Calculated properties

- Sc2Te3, sheet: HSE06 electron affinity 4.5 eV
- tungsten(IV) selenide, sheet, -0.5% in-plane biaxial strain: r2SCAN+rVV10 electron affinity 3.6 eV
- HfSSe, sheet: PBE electron affinity 5.0 eV
- ordered Zr$_{0.5}$Ti$_{0.5}$Se$_2$, sheet, +1.6% in-plane biaxial strain: r2SCAN electron affinity 5.4 eV
- Bi3SbTe6, sheet: revPBE+D3(BJ) electron affinity 4.2 eV
- cadmium diiodide, sheet, +2% in-plane biaxial strain: HSE06@PBE electron affinity 3.5 eV
- molybdenum(IV) selenide, sheet: PBE electron affinity 3.9 eV
- SnSb$_2$S$_2$Te$_2$, sheet: rSCAN (remark: doubtful) electron affinity 4.9 eV
- SnSb$_2$Te$_4$, sheet, +2% in-plane biaxial strain: HSE06@PBE electron affinity 4.3 eV
- ordered W$_{0.5}$Mo$_{0.5}$Se$_2$, sheet: PBEsol electron affinity 3.7 eV
- AsSbSTe$_2$, sheet: PBE (remark: doubtful) electron affinity 5.0 eV
- bismuth sulphide, sheet, lattice fixed to that of Bi$_2$Se$_3$: PBEsol electron affinity 4.7 eV
- dibismuth tritelluride, sheet: PBEsol+D3 electron affinity 4.3 eV
- magnesium dibromide, sheet: AM05 electron affinity 2.2 eV
- ordered Ge$_{0.5}$Sn$_{0.5}$SSe, sheet: LDA electron affinity 5.7 eV
- Ga$_6$TeSe$_2$S$_3$, sheet, uniaxially strained by +0.8% along a shortest lattice vector: r2SCAN (remark: doubtful) electron affinity 4.0 eV
- Re$_3$Te$_2$Se$_2$Br, sheet, +1.5% in-plane biaxial strain: revTPSS electron affinity 5.0 eV
- ordered InSe$_{0.5}$S$_{0.5}$, sheet: HSE06 (remark: doubtful) electron affinity 4.1 eV
- boron nitride, sheet, -1.5% in-plane biaxial strain: PBEsol (remark: doubtful) electron affinity 1.1 eV
- ZrSe3, sheet, +0.8% biaxial strain in its plane: PBEsol electron affinity 5.0 eV
- platinic oxide, sheet, -1.6% in-plane biaxial strain: HSE06@PBE electron affinity 4.7 eV
- Sn3V2O8, sheet, +1.2% biaxial strain in its plane: r2SCAN+rVV10 electron affinity 3.5 eV
- InGa5Te5Se, sheet, +1.5% biaxial strain in its plane: PBE (remark: doubtful) electron affinity 4.1 eV
- aluminium nitride, sheet, +1.6% in-plane biaxial strain: r2SCAN+rVV10 electron affinity 2.3 eV